First-principles data

compound & symmetry & system & theory & remark & result \\
\hline
amorphous oxide with a metal composition of In:Ga:Zn = 2:1:2 & - & O atom (bonded to 1 In, 1 Ga and 2 Zn; 3.09 Å from the defect) at an O vacancy holding one H (charge -1; as H on metal; the missing O was bonded to 2 In and 1 Ga; nearest metals Ga at 1.6 Å, In at 1.6 Å, In at 2.8 Å, Ga at 3.2 Å and Zn at 3.5 Å) & HSE06 on r2SCAN geometries & such values missed their lab check; a learned potential made the glass; it may ionize in a larger cell; metals trap two of the electrons, and in HSE06 such forms are almost never as stable as charge +1; the sign means little, as η is near 1 & ¹⁷O quadrupolar coupling constant C_Q -1.75 MHz \\
B_Si at a Si dangling bond with two Si and one O back-bonds near the Si(001)/HfSiO4 interface & - & 0.6 Å deep in Si, interface 2, bottom Si(001)/HfSiO4 interface & HISS & one site in one model; not checked against measurements & passivation reaction energy (negative if exothermic) exchanging atoms with α-rhombohedral B and Si (Fermi level at mid-gap of Si) -0.39 eV \\
parallel bilayer of CdI2-type ZnI2 in AbC CaB stacking & - & stacking listed bottom to top, anions in uppercase & HSE06-D3(BJ) on r2SCAN+rVV10 geometries & not checked against measurements; sensitive to the layer spacing, which this method didn't relax & total energy referenced to the AbC AbC stacking order 99.83 meV per unit cell \\
titanium disilicide & No. 63 & W_{Ti} defect & r2SCAN meta-GGA & not checked against measurements & defect formation energy of dissolved W, chemical potentials fixed by bulk W and bulk Ti 1.91 eV \\
the gas-phase protolysis W(OH)2Cl4 + H2O → W(OH)3Cl3 + HCl & - & - & transition-state theory with Eckart tunneling on ωB97M-V//ωB97X-D3(BJ) & this method missed its lab check on rates & log₁₀ of the second-order rate constant (cm³ molecule⁻¹ s⁻¹) in the infinite-pressure limit at 100 °C -23.1; log₁₀ of the second-order rate constant (cm³ molecule⁻¹ s⁻¹) in the infinite-pressure limit at 200 °C -21.1; log₁₀ of the second-order rate constant (cm³ molecule⁻¹ s⁻¹) in the infinite-pressure limit at 300 °C -19.9; log₁₀ of the second-order rate constant (cm³ molecule⁻¹ s⁻¹) in the infinite-pressure limit at 400 °C -18.9 \\
3-atom rhenium nucleus on the clean monoclinic HfO2(-111) surface & - & lowest-lying isomer found, unreacted with the support & rev-vdW-DF2 & the same calculation in r2SCAN+rVV10 missed its lab check; rests on an intact structure that is metastable against reacting with the surface; the flat form isn't level & cluster binding energy per atom vs. separated adatoms on the surface (positive = bound) 2.41 eV; energy cost of splitting off one atom as an isolated adatom 4.01 eV; formation energy per metal atom (reference: bulk metal) 3.48 eV; cluster binding energy per atom with respect to atoms in vacuum (> 0 if bound) 4.60 eV \\
α-Al2O3(0001) after hydroxylation, with 5.1 OH/nm² in terminal and 5.1 OH/nm² in bridging positions & - & C atom (bonded to 3 H and O) of intact adsorbed MeOH, adsorption density 0.73 nm⁻² & r2SCAN ΔSCF on r2SCAN+rVV10 geometries & not checked against measurements; a bond of the surface opens & C 1s core-level shift (CLS) with respect to carbon bonded to 3 H and one O in the free methanol molecule 0.53 eV; initial-state part of the C 1s shift (relative to C bonded to 3 H and O in gaseous MeOH) 1.70 eV; final-state (screening) part of the C 1s shift (relative to C bonded to 3 H and O in gaseous MeOH) -1.17 eV \\
Ca and Hf co-doped wurtzite AlN (8.33% and 8.33% of cation sites, respectively) & - & ε = +1% (biaxial), (0001) film, Al40Ca4Hf4N48 SQS supercell, collective wurtzite-to-wurtzite inversion via the layered-hexagonal geometry & r2SCAN meta-GGA & not checked against measurements & activation barrier for ferroelectric switching 304.3 meV per formula unit; E_reversed − E_initial (dopants fixed in place) 14.3 meV per formula unit; switched charge density along c divided by two (Ps) 117.2 μC/cm² \\
reactant-complex minimum on the gas-phase potential energy surface for the oxidative addition RhCl(CO) + HF → RhHClF(CO) & - & spin multiplicity 3 & ωB97X-D3(BJ) & - & distance between the F and H atoms whose bond is broken in the reaction 0.96 Å; F–H Mayer BO (bond cleaved in the reaction) 0.85; rhodium–fluorine distance for the bond that the reaction forms 2.56 Å; Mayer bond order of the Rh–F bond formed in the reaction 0.15; rhodium–hydrogen distance for the bond that the reaction forms 2.51 Å; Mayer bond order of the Rh–H bond formed in the reaction 0.00 \\
AlN(10-10), with one NH2 on each top Al and one H on each top N & - & reaction N-H* + N-Ta(NH2)4* → (N)2Ta(NH2)3* + NH3 (condensation; following N-H* + TaCl5 → N-TaCl4* + HCl and then N-TaCl4* + NH3 → N-TaCl3(NH2)* + HCl and then N-TaCl3(NH2)* + NH3 → N-TaCl2(NH2)2* + HCl and then N-TaCl2(NH2)2* + NH3 → N-TaCl(NH2)3* + HCl and then N-TaCl(NH2)3* + NH3 → N-Ta(NH2)4* + HCl; the grafted Ta is bonded to one N of the surface), 0.93 nm² cell & RPBE//r2SCAN+rVV10 & not checked against measurements; a surface group had already gained or lost an atom, unlike in the equation; the starting fragment isn't quite the equation's & E_des (product) 0.29 eV \\
amorphous In-Ga oxide (In:Ga = 1:5) & - & O atom (of a hydroxyl; neighbours Ga at 2.07 Å (which has 5 O), In at 2.24 Å (6 O), In at 2.26 Å (6 O); H at 0.978 Å; 0.98 Å from the defect) at interstitial H (charge +1; as a hydroxyl; nearest metals In at 2.4 Å, Ga at 2.5 Å, In at 2.6 Å, Ga at 3.0 Å and Ga at 3.4 Å) & r2SCAN with a full core hole & such values missed their lab check; a learned potential made the glass & change in oxygen K-edge X-ray absorption onset energy from that of the same atom without the defect 1.79 eV; centre-of-gravity shift of the O K-edge absorption spectrum with respect to the same atom in the defect-free cell 0.76 eV \\
an extra Ir atom in amorphous CaMgSi2O6 & - & charge +2, Fermi level at mid-gap, mean over cells' lowest sites & r2SCAN meta-GGA & not checked against measurements; a learned potential made the glass & solution energy relative to bulk Ir 4.33 eV; formation energy with μ_Ir set to the energy of an isolated Ir atom -2.77 eV \\
InSb (F-43m) at a substitutional Mg doping level of 4.5×10²⁰ cm⁻³ (In-site dopant fraction x = 3.12%) & - & neutral dopants in a periodic supercell, undoped r2SCAN+rVV10 lattice parameters & r2SCAN meta-GGA & not checked against measurements & change in the Fermi level's distance below the VBM on including SOC (rigid bands of the undoped host holding as many holes) 0.161 eV \\
initially clean asymmetric-dimer Ge(100)-p(2×2) with O added to a coverage of 0.8 × 10¹⁴ atoms/cm² & - & recoil ejection of GeO from the surface, outward-normal kick to the whole GeO group incl. shared ligands, 2 Ge-Ge and 1 O-Ge bonds to the surface, Ge 0.07 Å below the highest atom, 1.28 nm² cell, 0 K, single trajectory at 5.461 eV recoil & r2SCAN molecular dynamics & - & change in potential energy ΔU at t = 201.34 fs 3.69 eV \\
amorphous In-Zn-O with In:Zn = 1:1 & - & O atom (bonded to 3 In and 1 Zn; 2.50 Å from the defect) at an O vacancy holding two H (charge 0; as two H on metals; the missing O was bonded to 3 In and 1 Zn; nearest metals Zn at 1.9 Å, In at 2.1 Å, In at 2.2 Å, In at 2.8 Å and In at 3.0 Å) & r2SCAN meta-GGA & not checked against measurements; a learned potential made the glass; with the core hole its sign may differ & O 1s XPS binding energy shift (initial-state approximation) referenced to the mean of all O sites in the defect-free film 0.05 eV; O 1s BE shift (initial state only, same atom, defective minus pristine) 0.26 eV \\
first transition state in the aqueous cleavage of the Sn-O bond of Sn(OH)3-OSn(OH)3 (a cluster model of SnO2) by HO2⁻ (keeping its O-O bond) & - & 3 further explicit waters, etchant at 1 mol/L, a path on which the metal first binds the new group; at this point: Sn-O forms & B3LYP-D4/C-PCM & - & angle between the forming bond and the leaving-group bond 78 degrees \\
Zn on the Sn site with a neighbouring S vacancy in a free-standing 1T-SnS2 monolayer & - & - & dielectric-dependent range-separated hybrid r2SCAN & the same atoms are lower as another defect; an unsure charge correction; such values missed their lab check & (2+/0) thermodynamic transition level above the valence band edge 1.06 eV; (2+/0) thermodynamic transition level below the conduction band edge 2.53 eV; defect level ε(+2/0) with respect to the vacuum level -6.97 eV \\
Zn_3/NiSi(010), bare surface, Pnma with b < a and b < c & - & putative global minimum, including any reaction with the surface & r2SCAN+rVV10 & may include a change of the surface itself; it reacts with the surface, and a lower structure may well be missing; the thin slab distorts; the surface is metastable, as it has a lower form & shortest Zn-Zn distance in the cluster 2.95 Å; minimum distance to surface Si atoms 2.37 Å; net Bader charge of the cluster 0.82 e; ms of the cluster (Hirshfeld, net) 0.0 μ_B; E_adh (vs. isolated cluster at its as-adsorbed geometry, positive if bound) 5.92 eV \\
zinc-blende gallium monophosphide & - & Ga_{P} defect, charge 0, spin 1, about C3v symmetry, nucleus: P with 4 Ga at 2.36 Å, 7.72 Å from the atom with the most spin, mean of 6 alike & r2SCAN on HSE06 geometries & the ground state is unsure; the isotropic part lacks core polarization & ³¹P Fermi contact hyperfine constant 11.2 MHz; axial hyperfine parameter b of phosphorus-31 (with A∥ = a + 2b) 3.84 MHz \\
elemental Ni in bulk form & Fm-3m & etch reaction Ni(s) + 2 HCl(g) + TMEDA(g) → NiCl2(TMEDA)(g) + H2(g) (TMEDA = tetramethylethylenediamine) & rev-vdW-DF2//r2SCAN+rVV10 & only r2SCAN+rVV10 has a lab check's verdict & overall reaction energy per atom removed -0.54 eV \\
pyridine adsorbed on GaAs(110), with one OH on each top Ga and one H on each top As & - & coverage 0.74 × 10¹⁴ cm⁻², molecular state & ωB97M-V//r2SCAN+rVV10 & not checked against measurements; the surface is metastable, as it has a lower form & electronic adsorption energy ΔE_ads, exothermic negative -0.75 eV \\
rutile SnO2 & P42/mnm & In on Sn's site next to N on O's site, charge +3, spin 1/2, about C1 symmetry, nucleus: Sn with 6 O at 2.02 to 2.24 Å, 3.1 Å from the atom with the most spin & HSE06 hybrid DFT & the isotropic part lacks core polarization & smallest-magnitude principal value of the ¹¹⁹Sn hyperfine tensor -178 MHz; A(¹¹⁹Sn) principal value (middle in magnitude) -179 MHz; A(¹¹⁹Sn) principal value (largest in magnitude) -215 MHz \\
polar Pca2₁ HfO2 containing Ho on 6.25% of cation sites together with compensating O-site vacancies on 1.56% of O sites & - & stress-free cell, one SQS of composition Hf30Ho2O63, uniform +P to -P reversal, polar ↔ spacer layers & DFT (PBEsol) & not checked against measurements; another path to the same state is lower & activation barrier for ferroelectric switching 93.1 meV per formula unit \\
hydrogenated amorphous silicon carbon nitride (SiCN:H) with 21 at.% H (model composition Si46N32C26H28) & - & reaction Si-N + H2 → Si-H + H-N of one molecule with one Si-N bond, one typical site, r(Si–N) = 1.74 Å, CN of attacked Si = 2 N + 2 C, CN of leaving N = 3 Si, θ(Si–N–Si) = 90°, 129° from the reacting bond & transition-state theory on r2SCAN+rVV10 & not checked against measurements; the glass is a bond-switching model; other bonds change too; this glass's gap and easiest reactions may be those of defects; the highest of 2 saddles; the attacked bond doesn't fully break; no tunnelling or back reaction & intrinsic rate constant at 400 °C with the molecule in place at the bond (log10 of the value in s⁻¹) 6.2; log10 of the rate in s⁻¹, normalized per bond, at the equilibrium gas loading for 1 bar and 400 °C -12.7; intrinsic rate constant at 900 °C with the molecule in place at the bond (log10 of the value in s⁻¹) 8.8; log10 of the rate in s⁻¹, normalized per bond, at the equilibrium gas loading for 1 bar and 900 °C -4.6 \\
the reaction Ru(CH2CHCHCH2)(CO)3* → Ru(CO)3* + CH2CHCHCH2* on Ru(0001) precovered with 1.9 CH2CHCHCH2 per nm² & - & 1.59 nm² cell & harmonic transition-state theory on r2SCAN+rVV10//rev-vdW-DF2 & the same calculation in rev-vdW-DF2 missed its lab check on clean surfaces' barriers; a ligand is bound by another atom than usual; may be too fast, as any rise to the separated fragments isn't counted & log10 kf(200 °C) in s⁻¹ 2.2; log10 kf(300 °C) in s⁻¹ 4.1; log10 kf(400 °C) in s⁻¹ 5.4 \\
aqueous cleavage of the Ge-O bond of Ge(GeH3)3-OH (a cluster model of germanium) by water & - & 3 additional explicit water molecules, pure water, associative mechanism & ωB97M-V/SMD//B3LYP-D4 & this method missed its lab check & gas-phase electronic contribution to ΔG‡ at 25 °C 77.1 kJ mol⁻¹; continuum solvation term of the activation Gibbs energy ΔG‡ at 25 °C -17.8 kJ mol⁻¹; contribution of the zero-point energy change to the free energy of activation at 25 °C 1.0 kJ mol⁻¹; ΔH_therm contribution to ΔG‡(25 °C) -0.6 kJ mol⁻¹; entropic barrier −TΔS‡ at 25 °C 47.0 kJ mol⁻¹ \\
the aqueous cleavage of the Si-N bond of SiF3-N(SiH3)2 (a cluster model of silicon nitride) by OH⁻ & - & 1 further explicit water, etchant at 1 mol/L, associative path & ωB97M-V/SMD//B3LYP-D4 & this method missed its lab check; with so few waters the separated reactants lie too high, so the etchant seems too reactive & Eel(reactant complex) − Eel(separated reactants) -17.1 kJ mol⁻¹; E_elec rel. to isolated reactants (INT, adduct) -175.0 kJ mol⁻¹; electronic energy of the second transition state (Si–N bond breaking with 2 hydrogen transfers) with respect to the isolated reactants -73.9 kJ mol⁻¹; electronic energy of the exit-channel complex relative to the separated-reactant asymptote -187.2 kJ mol⁻¹ \\
first transition state in the aqueous cleavage of the Si-O bond of Si(OH)3-OPO(OH)2 (a cluster model of phosphosilicate glass) by HO2⁻ (keeping its O-O bond) & - & 3 further explicit waters, etchant at 1 mol/L, associative path; at this point: Si-O forms and 2 H transfers & B3LYP-D4/C-PCM & - & Si(central)–O(leaving) bond length 1.687 Å; imaginary frequency magnitude 211 cm^-1; incipient Si–O bond length 1.913 Å; angle between the forming bond and the leaving-group bond 91 degrees \\
4H-carborundum & - & F_{i} defect, 4H, q = +1, without phonon-carrier scattering, isotropic average & PBEsol (partly with r2SCAN force constants) + T-matrix and Boltzmann transport & the same calculation in r2SCAN missed its lab check on dopants that give free carriers; the defect's scattering is probably a little low; rough, as an atom is too loosely held to be harmonic & kL (300 K, defect conc. 1e17 cm⁻³) 424 W m⁻¹ K⁻¹; 300 K lattice thermal conductivity at a defect density of 1E18 cm-3 413 W m⁻¹ K⁻¹; 300 K lattice thermal conductivity at a defect density of 1E19 cm-3 364 W m⁻¹ K⁻¹; lattice heat conductivity for 1 × 10²⁰ defects per cubic centimetre at room temperature 233 W m⁻¹ K⁻¹; phonon thermal conductivity at room temperature and a defect density of 1 × 10²¹ cm⁻³ 96.4 W m⁻¹ K⁻¹ \\
amorphous Ga-Zn oxide (Ga:Zn = 1:2) & - & O atom (bonded to 1 Ga and 2 Zn; 3.50 Å from the defect) at interstitial H (charge -1; as H on metal; nearest metals Ga at 1.6 Å, Ga at 2.4 Å, Zn at 3.0 Å, Zn at 3.2 Å and Zn at 3.3 Å) & r2SCAN meta-GGA & not checked against measurements; a learned potential made the glass; usually not the lowest form at this charge; includes a lasting rearrangement of the glass; without the cell's charged background, about 0.2 eV higher per unit of positive charge; with the core hole its sign may differ & O 1s XPS binding energy shift (initial-state approximation) referenced to the mean of all O sites in the defect-free film -0.38 eV; O 1s BE shift (initial state only, same atom, defective minus pristine) 0.06 eV \\
amorphous Zn2SiO4 & - & reaction Si-O + CH3OH → Si-OCH3 + H-O of one molecule with one Si-O bond, at one 1.62 Å bond picked as typical, with the attacked Si bonded to 4 O, and the leaving O to 1 Si and 2 Zn at angles of 120° and 141° to the bond, at the transition state & r2SCAN+rVV10 & a learned potential made the glass; other bonds change too; leaves out any barrier to the bond's final parting & QTAIM charge of the attacked Si center 3.23 e; Bader effective charge of the departing O atom -1.50 e; Bader charge on the O atom of the molecule -1.25 e; Bader charge on the transferred H atom 0.68 e \\
an O vacancy near the interface of amorphous La2O3 on amorphous HfO2 & - & 4.9 Å into the amorphous La2O3 from interface 1, at a site bonded to 4 La & HISS & one site in one model; the same calculation in HSE06 missed its lab check & effective electron correlation energy, U_eff, of the defect in charge state -1 0.19 eV \\